amorphous InZnO_x (In/Zn = 1/3), O atom (bonded to 1 In and 4 Zn; 3.04 Å from the defect) at an O vacancy (charge +2; the missing O was bonded to 1 In and 3 Zn; nearest metals Zn at 2.0 Å, Zn at 2.3 Å, In at 2.6 Å, Zn at 2.7 Å and Zn at 3.3 Å) by HSE06 on r2SCAN geometries (remark: such values missed their lab check; a learned potential made the glass) -> oxygen-17 quadrupolar coupling C_Q 1.16 MHz
amorphous InGaZnO4 of low density (4.75 g/cm³), O atom (bonded to 2 In and 2 Zn at 1.90 to 2.25 Å), defect-free, quenched sample 8 by HSE06 on r2SCAN geometries (remark: such values missed their lab check; a learned potential made the glass) -> oxygen-17 quadrupolar coupling C_Q -1.90 MHz
amorphous In-Ga-Zn-O (In:Ga:Zn = 1:1:2), O atom (bonded to 3 Zn; 3.03 Å from the defect) at interstitial H (charge -1; as H on metal; nearest metals Zn at 1.7 Å, Zn at 1.8 Å, Ga at 2.2 Å, Zn at 2.9 Å and Zn at 3.1 Å) by LAK on r2SCAN geometries (remark: such values missed their lab check; a learned potential made the glass; usually not the lowest form at this charge; includes a lasting rearrangement of the glass) -> oxygen-17 quadrupolar coupling C_Q 4.47 MHz
amorphous InZnO_x (In/Zn = 2/1), O atom (neighbours In at 2.08 Å (which has 6 O), In at 2.10 Å (5 O), In at 2.14 Å (5 O); 2.88 Å from the defect) at an O vacancy (charge 0; the missing O was bonded to 3 In; nearest metals In at 1.6 Å, In at 2.0 Å, In at 2.3 Å, In at 3.6 Å and In at 3.6 Å) by r²SCAN (remark: such values missed their lab check; a learned potential made the glass; it may ionize in a larger cell) -> oxygen-17 quadrupolar coupling C_Q 5.68 MHz, electric field gradient asymmetry parameter 0.37
amorphous In-Ga-Zn-O (In:Ga:Zn = 2:3:1), O atom (bonded to 1 In and 2 Ga; 3.30 Å from the defect) at an O vacancy holding one H (charge -1; as H on metal; the missing O was bonded to 1 In and 2 Ga; nearest metals Ga at 1.6 Å, Ga at 2.2 Å, In at 2.5 Å, Ga at 2.7 Å and Ga at 3.5 Å) by LAK on r2SCAN geometries (remark: such values missed their lab check; a learned potential made the glass; it may ionize in a larger cell; metals trap two of the electrons, and in HSE06 such forms are almost never as stable as charge +1) -> oxygen-17 quadrupolar coupling C_Q -3.44 MHz
amorphous In-Ga-Zn-O (In:Ga:Zn = 1:3:2), O atom (bonded to 1 In and 2 Ga; 2.88 Å from the defect) at interstitial H (charge -1; as H on metal; nearest metals In at 1.7 Å, Zn at 1.9 Å, Ga at 2.3 Å, Ga at 2.9 Å and In at 3.3 Å) by r²SCAN (remark: such values missed their lab check; a learned potential made the glass; usually not the lowest form at this charge) -> oxygen-17 quadrupolar coupling C_Q 3.29 MHz, electric field gradient asymmetry parameter 0.26
amorphous In-Ga-Zn-O (In:Ga:Zn = 2:2:1), O atom (of a hydroxyl; neighbours Ga at 1.88 Å (which has 4 O), Ga at 1.96 Å (4 O); H at 0.991 Å; 0.99 Å from the defect) at interstitial H (charge +1; as a hydroxyl; nearest metals Ga at 2.4 Å, Ga at 2.4 Å, In at 2.9 Å, In at 3.1 Å and Ga at 3.1 Å) by LAK on r2SCAN geometries (remark: such values missed their lab check; a learned potential made the glass) -> oxygen-17 quadrupolar coupling C_Q 6.60 MHz, electric field gradient asymmetry parameter 0.80
amorphous In-Ga-Zn-O (In:Ga:Zn = 1:2:1), O atom (bonded to 2 Ga and 1 Zn at 1.82 to 1.97 Å), no defects, quench #3 by HSE06 on r2SCAN geometries (remark: such values missed their lab check; a learned potential made the glass) -> oxygen-17 quadrupolar coupling C_Q 5.44 MHz
amorphous InGaO_x (In/Ga = 3/1), O atom (bonded to 3 In and 1 Ga at 2.01 to 2.28 Å), no defects, quench #4 by r2SCAN with semicore states (remark: such values missed their lab check; a learned potential made the glass) -> oxygen-17 quadrupolar coupling C_Q 3.33 MHz
amorphous In-Ga-Zn-O (In:Ga:Zn = 3:1:1), O atom (bonded to 4 In; 2.66 Å from the defect) at an O vacancy holding one H (charge -1; as H on metal; the missing O was bonded to 3 In; nearest metals In at 1.8 Å, In at 2.0 Å, In at 2.5 Å, Zn at 2.6 Å and In at 3.6 Å) by LAK on r2SCAN geometries (remark: such values missed their lab check; a learned potential made the glass; metals trap two of the electrons, and in HSE06 such forms are almost never as stable as charge +1) -> oxygen-17 quadrupolar coupling C_Q -1.97 MHz
amorphous InZnO_x (In/Zn = 5/1), O atom (bonded to 4 In; to 3 In without the defect; 2.33 Å from the defect) at an O vacancy holding one H (charge -1; as H on metal; the missing O was bonded to 3 In; nearest metals In at 1.9 Å, In at 2.0 Å, In at 2.4 Å, In at 2.7 Å and Zn at 4.0 Å) by LAK on r2SCAN geometries (remark: such values missed their lab check; a learned potential made the glass; the structure isn't a minimum in HSE06; it may ionize in a larger cell; metals trap two of the electrons, and in HSE06 such forms are almost never as stable as charge +1; the sign means little, as η is near 1) -> oxygen-17 quadrupolar coupling C_Q 2.37 MHz
amorphous In-Ga-Zn-O (In:Ga:Zn = 1:1:4), O atom (bonded to 4 Zn; 3.65 Å from the defect) at an O vacancy holding one H (charge +1; as H on metal; the missing O was bonded to 2 Ga and 1 Zn; nearest metals Zn at 1.9 Å, Ga at 1.9 Å, Ga at 1.9 Å, Ga at 3.2 Å and Ga at 3.4 Å) by HSE06 on r2SCAN geometries (remark: such values missed their lab check; a learned potential made the glass; the sign means little, as η is near 1) -> oxygen-17 quadrupolar coupling C_Q 2.81 MHz